MS-B86bl run on Ni3Co (P63/mmc), +2.4% biaxial strain in the (0001) plane finished: calculated band gap E_g = 0.0 eV
PBE0 run on InGa3PSb3 (Amm2), -1.5% biaxial strain in the (100) plane finished: calculated band gap E_g = 1.3 eV
DFT (LDA) run on tetragonal CoNi2AuIn2 intermetallic (No. 115) (remark: not the ground state) finished: calculated band gap E_g = 0.0 eV
HSE06+D3(BJ) run on rhombohedral Ga2 S2 Te1 (No. 166), biaxially strained by -3% in the (0001) plane finished: calculated band gap E_g = 0.0 eV
DFT (LDA) run on monoclinic Pd3Au2In2 intermetallic (No. 12) finished: calculated band gap E_g = 0.0 eV
hybrid DFT (HSE06) run on MgV2O4 (Cmcm), spins alternating (010) planes (remark: doubtful) finished: calculated band gap E_g = 2.2 eV
DFT (r2SCAN) run on ZrCoGe (Pnma), -2% uniaxial strain along [010] finished: calculated band gap E_g = 0.0 eV
HSE06+D3(BJ) run on AsSeF (P21) finished: calculated band gap E_g = 2.5 eV
DFT (r2SCAN) run on tetragonal In3GaSb4 (indium gallium antimonide) (No. 121), uniaxial strain ∥ [110]: -1% (remark: doubtful: the gap is so narrow that the bands may be crossed or inverted) finished: calculated band gap E_g = 0.0 eV
PBEsol+SOC run on hexagonal Ti2Co3Si (titanium cobalt silicide) (No. 194) finished: calculated band gap E_g = 0.0 eV
DFT (LDA) run on triclinic Cd3Hg5O8 (cadmium mercury oxide) (No. 1), at 6 GPa finished: calculated band gap E_g = 0.6 eV
hybrid DFT (HSE06) run on monoclinic B4 Bi1 N2 P1 (No. 8) finished: calculated band gap E_g = 0.0 eV
DFT (r2SCAN) run on rhodochrosite (MnCO3), uniaxial strain ∥ [0001]: -2% finished: calculated band gap E_g = 3.3 eV
DFT (r2SCAN) run on tetragonal As1 Br2 Pb4 Sb1 (No. 119), biaxially strained by +1.5% in the (001) plane (remark: doubtful: the gap is so narrow that the bands may be crossed or inverted) finished: calculated band gap E_g = 0.0 eV
DFT (LDA) run on orthorhombic Al1 B1 N2 (No. 25) finished: calculated band gap E_g = 2.7 eV
DFT (r2SCAN) run on orthorhombic PtPdGe2 (platinum palladium germanide) (No. 31) finished: calculated band gap E_g = 0.0 eV
hybrid DFT (HSE06) run on rhombohedral MgLa4Ag2Zn intermetallic (No. 166), under uniaxial strain of +1% in the [0001] direction, other dimensions fixed finished: calculated band gap E_g = 0.0 eV
hybrid DFT (HSE06) run on cubic YAgCuPb intermetallic (No. 216) finished: calculated band gap E_g = 0.0 eV
DFT (r2SCAN) run on tetragonal Pb2 S1 Se3 Sn2 (No. 99) finished: calculated band gap E_g = 0.3 eV
hybrid DFT (HSE06) run on CoRuNiSi6 (P3m1) finished: calculated band gap E_g = 0.0 eV
DFT (r2SCAN) run on cubic UMn2 intermetallic (No. 227) (remark: doubtful) finished: calculated band gap E_g = 0.0 eV; vs experimental value: band gap = 0 eV (MgCu2 type, metallic, no gap)
M08-SO run on triclinic C16H11N3 (No. 2), at 3 GPa finished: calculated band gap E_g = 4.5 eV
DFT (LDA) run on monoclinic Pb2Hf2ZrO8 (lead hafnium zirconium oxide) (No. 12) finished: calculated band gap E_g = 3.3 eV
BEEF-vdW run on monoclinic Zr3Ta5N6 (zirconium tantalum nitride) (No. 12), at the lattice parameters of Ta5Nb3N6 finished: calculated band gap E_g = 0.0 eV